YLuN₂ (P3̄m1)
functional: r2SCAN
remark: doubtful
Im(ñ) at 589 nm: 0.789